Simulation summary

| Crystal | Symmetry | Method | Cell volume per atom [A^3/atom] |
|---|---|---|---|
| Cs2Na2TiTe4 | C222 | DFT (r2SCAN) | 43.3 |